* CCCHCHC(C)CC* dissociation into CHCHCC* and CCCC* on Ru(10-15): rev-vdW-DF2 d(C–C) at the saddle point for the bond being cleaved 2.10 Å, ν‡ (magnitude of the imaginary frequency, fixed slab) 342 cm^-1, net atomic Bader charges summed over the adsorbate in the transition state -2.27 e, ZPE correction to the forward barrier -0.13 eV